When a Cd_Na center in Mg1 Na1 Sb1 [No. 129] (6.25% Cd-doped) is calculated with r²SCAN (remark: doubtful: the moment doesn't fit the electron count, so bands are partly filled on this k-mesh), the total spin magnetic moment of the cell is 0.750 μ_B and the maximum site-projected spin moment is 0.196 μ_B.